[DFT-r2SCAN] RhSi in Pnma, I trapped at a vacancy of Si, I next to 6 Rh and 4 Si: net Bader charge of iodine = 0.19 e, I Bader volume = 18.6 Å3
[r2SCAN+rVV10] freestanding (100)-oriented film of θ-phase Al₂O₃ (C2/m, 6 cation layers thick), indexed on a 11.8 × 2.9 × 5.6 Å cell, 2×1 cell, with 1 × (3 O replaced by 2 N) on each face per 33 Å² cell (remark: not checked against measurements): surface energy γ (mean of both faces, relative to the crystal and free NH3 and H2O at 0 K) = 4.76 J/m^2, ΔEf with respect to the bulk α (corundum, R-3c) phase and free NH₃ and H₂O at 0 K = 884.1 meV per cation, ΔE_bulk of the parent phase relative to α (corundum, R-3c) = 76.9 meV per cation, energy of the substituted film plus released H₂O minus that of the bare film plus consumed NH₃, per 3 O replaced by 2 N = 7.657 eV, size of the vacuum-level shift from one face to the other = 0.00 eV, IP − IP_bare (each from the bulk valence band edge and averaged over both faces) = 1.71 eV
[DFT-HSE06] α-gallium nitride, potassium atom occupying a gallium lattice site, charge -1, spin 1/2, about Cs symmetry, nucleus: Ga with 4 N at 1.94 to 1.95 Å, 3.27 Å from the atom with the most spin (remark: the isotropic part lacks core polarization): A_iso(⁶⁹Ga) = -5.43 MHz, axial hyperfine coupling constant b of ⁶⁹Ga (with A∥ = a + 2b) = 0.54 MHz
[HSE06 on r2SCAN geometries] amorphous Ga-Zn oxide (Ga:Zn = 1:1), O atom (bonded to 1 Ga and 2 Zn; 2.94 Å from the defect) at an O vacancy holding one H (charge -1; as H on metal; the missing O was bonded to 1 Ga and 2 Zn; nearest metals Ga at 1.7 Å, Zn at 2.0 Å, Zn at 2.3 Å, Zn at 2.8 Å and Ga at 3.6 Å) (remark: such values missed their lab check; a learned potential made the glass; it may ionize in a larger cell; metals trap two of the electrons): nuclear quadrupole coupling constant C_Q of ¹⁷O = 5.27 MHz
[HSE06 on r2SCAN geometries] In-Ga-O in the amorphous phase (In:Ga at. ratio 1:5), H atom (of a hydroxyl; nearest O at 0.999 and 1.70 Å; its O has Ga at 1.87 Å (which has 4 O), In at 2.19 Å (5 O)) at interstitial H (charge +1; as a hydroxyl; nearest metals Ga at 2.4 Å, In at 2.6 Å, Ga at 2.7 Å, Ga at 2.9 Å and Ga at 3.0 Å) (remark: such values missed their lab check, which had only other elements; a learned potential made the glass): nuclear quadrupole coupling constant C_Q of ²H = 0.195 MHz, ηQ = 0.15
[ωB97X-D3(BJ)] product complex (PC) for Ir(OH)₂F₄ + H₂O → Ir(OH)₃F₃ + HF (protolysis, gas phase), quartet: hydrogen–fluorine distance for the bond that the reaction forms = 0.95 Å, Mayer bond order for the hydrogen–fluorine bond established in the course of the reaction = 0.88
[DFT-r2SCAN] Mo in Im-3m, W-C pair (W on Mo's site and interstitial C), 108-site supercell, 1.96 Å apart, sharing 4 host neighbours, C beside 5 Mo: relaxation volume difference ΔΩ_rel (pair minus sum of isolated defects) = 0.3 Å3, max. displacement of a matrix atom = 0.37 Å, net Bader charge of tungsten = 0.15 e, shortest W-Mo interatomic distance = 2.61 Å, displacement of W from the ideal lattice site = 0.37 Å, net Bader charge of carbon = -1.52 e
[B3LYP-D4/C-PCM] second reaction intermediate for Si–N bond cleavage by H₃PO₄ in the silicon nitride cluster model Si(NH₂)₂(OH)-NHSiH₃ in aqueous solution, 1 further explicit water, etchant at 1 mol/L, associative path; at this point: adduct: Si–N_LG distance (LG: leaving group) = 1.724 Å
[PBE0-D3(BJ)//ωB97X-D3(BJ)] intermediate of the gas-phase ligand exchange Sc(N(CH3)2)3 + AlCl3 → Sc(N(CH3)2)2Cl + Al(N(CH3)2)Cl2, singlet, with both the old and the new bonds (remark: not checked against measurements): enthalpy change from the free reactants at 298 K = -272.2 kJ/mol
[r2SCAN+rVV10//rev-vdW-DF2] the reaction Zr(CH3O)(MeCp)2(CH3)* → Zr(CH3O)(MeCp)2* + CH3* on Al-terminated D023-ZrAl3(110) (remark: the same calculation in rev-vdW-DF2 missed its lab check): transition-state energy relative to the adsorbed reactant = 0.48 eV, ETS relative to the gas-phase reactant = -0.94 eV
[r2SCAN-D4//ωB97X-D3(BJ)] gaseous Co(MeCp)(C4H6), name: (butadiene)(methylcyclopentadienyl)cobalt (remark: not checked against measurements; the double hybrid and the other functionals disagree; a ground state's spin is unsure): adiabatic EA with rearrangement of the anion = -0.02 eV
[DFT-r2SCAN] K on W's site in amorphous W4N, mean over sites (remark: a learned potential made the glass): K Bader charge = 0.47 e, Bader volume of K = 12.9 Å3, magnetic moment on K = 0 Bohr magnetons, minimum interatomic distance to K = 2.47 Å
[DFT-r2SCAN] niobium diboride (NbB₂) in P6/mmm, chromium atom occupying a niobium lattice site (remark: not checked against measurements; the ideal crystal is unstable in this method): solution energy of Cr relative to bulk Cr and bulk Nb = 1.25 eV
[HSE06-D3(BJ)//r2SCAN+rVV10] surface-fluorinated monoclinic ZrO₂(-111) (F coverage: 18.0 atoms/nm²), ligand transfer F* + TiCl4 → Cl* + TiFCl3, which hands Cl to a top Zr atom (originally bonded to 5 F and 3 O; already with 2 Cl in place of as many F), 1.33 nm² cell (remark: r2SCAN+rVV10 missed its lab check on barriers; a lower path may exist; other bonds change too; the ligand ends on another atom; the products lie above the transition state; the saddle covers only part of the step; the starting surface has a lower form; the surface is metastable, as it has a lower form): overall activation barrier including product desorption (maximum energy increase from any state to a subsequent one) = 1.47 eV
[HSE06 ΔSCF on r2SCAN geometries] zinc-blende ZnSe in F-43m, pair made of a chlorine atom occupying a selenium lattice site and a zinc-site vacancy, charge -1, atom: Cl with 3 Zn at 2.47 to 2.48 Å, part of the defect (remark: such values missed their lab check, which had only other elements): ΔEB(Cl 2p) relative to Cl_Se (q = +1) = -0.82 eV
[ωB97M-V//ωB97X-D3(BJ)] gaseous IrH4F2 (remark: a species has a lower, rearranged form): GS spin multiplicity = 4
[r2SCAN on HSE06 geometries] 4H-silicon carbide in P6₃mc, pair made of a boron atom occupying a silicon lattice site and a chlorine atom occupying a carbon lattice site, 4H polytype, charge -1, spin 1/2, on the hexagonal site of C and the quasi-cubic site of Si, about C1 symmetry, nucleus: C with 4 Si at 1.83 to 1.89 Å, 1.83 Å from the atom with the most spin (remark: in a test radical the isotropic part was over 25% off the all-electron value): carbon-13 contact hyperfine coupling = 36.7 MHz, b(¹³C) (where A∥ = a + 2b) = 2.02 MHz
[r2SCAN+rVV10//rev-vdW-DF2] reaction Si₂Cl₆* → 2 SiCl₃* on Si-terminated NbSi₂(10-12) precovered with 3.3 N(CH₃)₂ per nm², 1.53 nm² cell (remark: the same calculation in rev-vdW-DF2 missed its lab check on clean surfaces' barriers; the surface itself rearranges; the layer rearranges into a higher form than its reference, and a lower one may exist; the search may have missed a lower arrangement of the layer; a lower path, on which other bonds change too, may exist; the clean surface's value is doubtful; only an estimate, as no saddle converged; it binds differently on the clean surface): ΔETS relative to the clean surface (gas-phase reference for both) = 1.51 eV
[DFT-HSE06] rhombohedral LaAlO3 in R-3c, Ge on Al's site, with the pure elements as reservoirs (remark: a lower state may be missing; not checked against measurements): defect formation energy at mid-gap = 3.92 eV, equilibrium charge state for a mid-gap Fermi level = 1 e, defect formation energy ΔHD,q (q = +1, EF = EV) = 1.18 eV, defect formation energy ΔHD,q (q = -1, EF = EV) = 12.03 eV
[HISS] a C vacancy near the interface of SiO2 on 4H-SiC(1-100), 5.6 Å into the 4H-SiC from interface 2, at a site bonded to 4 Si (remark: one site in one model; the same calculation in HSE06 missed its lab check): Fermi level above the 4H-SiC VBM at which charge states +2 and +1 have equal formation energy = 1.90 eV, Fermi level above the 4H-SiC VBM at which charge states +1 and 0 have equal formation energy = 2.07 eV, Fermi level above the 4H-SiC VBM at which charge states 0 and -1 have equal formation energy = 3.01 eV, Fermi level above the 4H-SiC VBM at which charge states -1 and -2 have equal formation energy = 3.21 eV
[r2SCAN with half a core hole] amorphous Ga-Zn oxide (Ga:Zn = 1:5), O atom (of a hydroxyl; neighbours Zn at 1.95 Å (which has 4 O), Zn at 2.00 Å (4 O); H at 0.983 Å; 0.98 Å from the defect) at interstitial H (charge +1; as a hydroxyl; nearest metals Zn at 2.4 Å, Zn at 2.6 Å, Zn at 3.1 Å, Ga at 3.1 Å and Zn at 3.1 Å) (remark: such values missed their lab check; a learned potential made the glass): O K-edge absorption onset shift relative to the same atom without the defect = 1.87 eV, shift of the intensity-weighted mean energy of the O K-edge absorption vs. the same atom with the defect absent = 1.21 eV
[RPBE//rev-vdW-DF2] Ru(Me-amd)2(CO)2 adsorbed on Ru(0001) precovered with 23.9 B per nm², 1.59 nm² cell, Me-amd: N,N'-dimethylacetamidinate (remark: the same calculation in rev-vdW-DF2 missed its lab check on clean surfaces; the surface itself rearranges; the search may have missed a lower arrangement of the layer): E_ads (negative if bound) = -0.61 eV
[DFT-r2SCAN] Ga-Zn-O in the amorphous phase (Ga:Zn at. ratio 5:1), O atom (bonded to 3 Ga; 2.79 Å from the defect) (the higher in coupling of 2 such) at an O vacancy holding one H (charge +1; as H on metal; the missing O was bonded to 3 Ga; nearest metals Ga at 1.7 Å, Ga at 2.3 Å, Ga at 2.5 Å, Ga at 2.9 Å and Ga at 3.3 Å) (remark: such values missed their lab check; a learned potential made the glass): nuclear quadrupole coupling constant C_Q of ¹⁷O = 6.13 MHz, ηQ = 0.43
[LC-ωPBE-D3(BJ)/SMD//B3LYP-D4] the aqueous cleavage of the Si-N bond of Si(NH2)2(OH)-NHSiH3 (a cluster model of silicon nitride) by HF, 6 further explicit waters, etchant at 1 mol/L, an alternative to the lowest path found, associative path (remark: this method missed its lab check; rough, as a constrained structure stands in for a saddle; ωB97M-V's Si-N barriers are far below those from measured etch rates): ΔG‡ at 25 °C (maximum rise in G from the reactants or any prior minimum) = 50.1 kJ/mol
[DD-PBE0 on HSE06 geometries] zircon-type ZrSiO₄, pair made of a nitrogen atom occupying an oxygen lattice site and an oxygen-site vacancy, charge 0, spin 1/2, about Cs symmetry, nucleus: O with 1 Si at 1.63 Å and 2 Zr at 2.13 to 2.26 Å, 1.63 Å from the atom with the most spin, mean of 2 alike (remark: this charge is never the stable one): ¹⁷O Fermi contact term = -24.1 MHz, ¹⁷O anisotropic hfi parameter (A∥ − a)/2 = -6.70 MHz, ¹⁷O quadrupolar coupling constant CQ = -2.86 MHz, N↑ − N↓ in the atom's Voronoi cell = 0.042 electrons
[DFT-r2SCAN] InSb (F-43m) with Si on 1.56% of the Sb sites (2.3×10²⁰ cm⁻³), periodic array of neutral dopants, at the undoped r2SCAN+rVV10 lattice, no spin-orbit coupling (remark: not checked against measurements): valence band maximum relative to the Fermi level in the undoped crystal with the same hole density and a uniform neutralising background = 0.127 eV
[r2SCAN+rVV10 on r2SCAN geometries] added Tl atom in a-Al₂O₃, charge +1, Fermi level at mid-gap, mean over cells' lowest sites (remark: not checked against measurements; a learned potential made the glass; the glass settled further in some cells): formation energy in the Tl-rich limit (bulk Tl reference) = 0.59 eV, solution energy relative to a free thallium atom = -1.77 eV
[LC-ωPBE-D3(BJ)/SMD//B3LYP-D4] the aqueous cleavage of the Si-O bond of Si(OSiH3)(OH)2-OSiH3 (a cluster model of SiO2) by HF2⁻, 2 further explicit waters, etchant at 1 mol/L, associative path (remark: this method missed its lab check): ΔGRC relative to isolated reactants (T = 25 °C) = 15.9 kJ/mol, relative Gibbs energy of TS1 (Si-F formation, 25 °C, separated reactants taken as zero) = 51.6 kJ/mol, relative Gibbs energy of intermediate 1 (adduct, 25 °C, separated reactants = 0) = 37.9 kJ/mol, relative free energy at 25 °C of the adduct formed as the second intermediate, with the sum of the isolated reactants set to zero = 41.0 kJ/mol, Gibbs free energy of TS3 (Si-O bond cleavage) relative to the separated reactants at 25 °C = 46.3 kJ/mol, Gibbs energy ΔG of the post-reactive complex relative to the reactants at infinite separation (25 °C) = 19.4 kJ/mol
[r2SCAN+rVV10 on rescaled r2SCAN geometries] palladium (Pd) in Fm-3m, one iodine atom captured by a single vacancy, I next to 12 Pd (remark: not checked against measurements; run without spin, though r2SCAN would give the crystal moments; the small cell strains the interstitial, raising its energy): Eb of interstitial I to the vacancy (no ZPE, Eb > 0 for attraction) = 5.17 eV, Eb(I–vacancy) for interstitial I (positive = bound, incl. r²SCAN ZPE) = 5.19 eV
[DFT-r2SCAN] In-Ga-O in the amorphous phase (In:Ga at. ratio 1:1), O atom (bonded to 2 In and 1 Ga; 2.94 Å from the defect) at an O vacancy (charge 0; the missing O was bonded to 2 In and 1 Ga; nearest metals Ga at 1.6 Å, In at 2.0 Å, In at 2.3 Å, In at 3.6 Å and In at 3.7 Å) (remark: such values missed their lab check; a learned potential made the glass): nuclear quadrupole coupling constant C_Q of ¹⁷O = 5.96 MHz, ηQ = 0.49
[r2SCAN+rVV10 on rev-vdW-DF2 geometries] W(110) (clean surface), ordered monolayer of the carboxylic acid C7HF5O2 (R-COOH → RCOO* + ½ H2, R = pentafluorophenyl), 2.83 molecules per nm², 1 per cell (remark: not checked against measurements; a carboxylate has bent over, and binds through its carbon too): ΔE_rxn per molecule (vs uncoated surface + gas, negative if favourable) = -2.75 eV
[RPBE//r2SCAN+rVV10] hydroxylated rutile SnO2(110), with 4.7 terminal OH and 4.7 bridging OH per nm², reaction O-ZnEt* + H2O → O-Zn(OH)* + C2H6 (co-reactant's ligand exchange; following O-H* + ZnEt2 → O-ZnEt* + C2H6; the grafted Zn is bonded to one O and one OH of the surface), 1.29 nm² cell (remark: r2SCAN+rVV10 missed its lab check on barriers; a lower path may exist; sensitive to the slab's thickness): barrier height referenced to the adsorbed state = 1.11 eV, energy of the transition state above the separated reactants = 0.84 eV